Simulation summary

We ran r2SCAN+rVV10 on the TiGe<sub>2</sub> (010) (Fddd)/HfS<sub>2</sub> (0001) (P-3m1) interface (remark: this method failed a lab check: work of separation) and found that its ideal work of separation (W<sub>sep</sub>) is 0.34 J/m².

We ran r2SCAN with HSE06 band edges on Co<sub>3</sub>Ru on top of a-SiO<sub>2</sub> (remark: a learned potential made the glass; doubtful) and found that its p-type Schottky barrier height is 4.982 eV.

When the Cd<sub>2</sub>SeTe (001)–Sc<sub>3</sub>Si<sub>5</sub> interface is calculated with DFT (r2SCAN), the specific interface energy γ<sub>i</sub> is -0.76 J/m².

We ran r2SCAN+rVV10 on Fe(110) on MoO2(100) (tugarinovite structure) and found that its separation work is 2.49 J/m², its work of adhesion (capped at twice the metal surface energy) is 2.49 J/m², its contact angle is 97 deg and its interface spacing is 1.58 Å.

We ran r2SCAN+rVV10 with HSE06 band edges on Sb<sub>2</sub>TeSe<sub>2</sub> (0001) (R3m) on Zr<sub>3</sub>GeO<sub>8</sub> (001) (I-42m) and found that its valence band offset of Sb<sub>2</sub>TeSe<sub>2</sub> with respect to Zr<sub>3</sub>GeO<sub>8</sub> is 3.42 eV and its conduction band offset of Sb<sub>2</sub>TeSe<sub>2</sub> with respect to Zr<sub>3</sub>GeO<sub>8</sub> is -1.79 eV.

We ran DFT (r2SCAN) on the InAlAs<sub>2</sub> (110)–ScB<sub>12</sub> interface and found that its specific interface energy γ<sub>i</sub> is 1.84 J/m².

When YPtSb (110) (F-43m) on ZnS (110) (F-43m) is calculated with r2SCAN+rVV10 with HSE06 band edges, the valence band offset of YPtSb with respect to ZnS is 2.24 eV and the conduction band offset of YPtSb with respect to ZnS is -0.52 eV.

We ran HSE06 + SOC on Cd0.8125Mg0.1875Se/Zn0.125Cd0.875Se on ZnTe(001) and found that its conduction band offset of Zn<sub>0.125</sub>Cd<sub>0.875</sub>Se with respect to Cd<sub>0.8125</sub>Mg<sub>0.1875</sub>Se is -0.151 eV, its valence band offset of Cd<sub>0.8125</sub>Mg<sub>0.1875</sub>Se with respect to Zn<sub>0.125</sub>Cd<sub>0.875</sub>Se is -0.159 eV, its calculated bandgap of Cd<sub>0.8125</sub>Mg<sub>0.1875</sub>Se is 1.740 eV and its calculated bandgap of Zn<sub>0.125</sub>Cd<sub>0.875</sub>Se is 1.431 eV.